Within PBEsol with a finer k-mesh on r2SCAN+rVV10 geometries, a monoclinic P21/c ZrO2 (001) film sandwiched between short-circuited Mo(110) electrodes (8 cation planes thick, clamped to the polar phase's lattice, twofold axis a along the polar phase's long axis, bcc Mo strained to fit the film, abrupt single-domain model) (remark: not checked against measurements) is found to have an energy relative to the same capacitor with the film in the polar phase of -21 meV per formula unit. Within PBEsol with a finer k-mesh on r2SCAN+rVV10 geometries, a monoclinic P21/c Hf0.5Zr0.5O2 (001) film sandwiched between short-circuited Ru(0001) electrodes (8 cation planes thick, ordered alloy, clamped to the polar phase's lattice, twofold axis a along the polar phase's long axis, hcp Ru strained to fit the film, abrupt single-domain model) (remark: not checked against measurements; the electrode is strained by up to 5.9%) is found to have an energy relative to the same capacitor with the film in the polar phase of -35 meV per formula unit.